First-principles data

bromine–tantalum neutral-atom pair in isolation, head-on approach along the lowest potential curve found, at the stated c.m. energy; scalar-relativistic PBE0 (remark: not checked against measurements); distance of closest approach (at 300 eV): 0.915 Å; distance of closest approach (at 1000 eV): 0.676 Å; distance of closest approach (at 3000 eV): 0.501 Å
reaction Ru(cymene)(tmm)* → Ru(CH2C(CH)CH2)(cymene)* + H* on Ru(0001) precovered with 5.0 H per nm², 1.59 nm² cell, cymene: p-cymene, tmm: trimethylenemethane; rev-vdW-DF2 (remark: this method missed its lab check on clean surfaces' barriers; the search may have missed a lower arrangement of the layer; any barrier to entering the layer is left out); energy of the transition state relative to the gas-phase reactant: -0.98 eV
one Zn atom on free-standing graphene with a divacancy whose 4 rim atoms are replaced by N and O in turn; HSE06+rVV10 on r2SCAN+rVV10 geometries (remark: the same calculation in r2SCAN+rVV10 missed its lab check); binding energy (at its deepest site, against the free atom, positive if bound): 1.15 eV; energy relative to the free atom (at the transition state for passing through): -0.48 eV; energy relative to an adatom on the pristine sheet (at its deepest site): -0.99 eV; energy relative to an adatom on the pristine sheet (at the transition state for passing through): -0.32 eV
dissociative electron ionisation of an isolated Mo(CO)2(N2) molecule into Mo(CO)2⁺, neutral N2 and 2 outgoing electrons; ωB97M-V//ωB97X-D3(BJ) (remark: not checked against measurements); thermochemical threshold energy at 0 K: 7.75 eV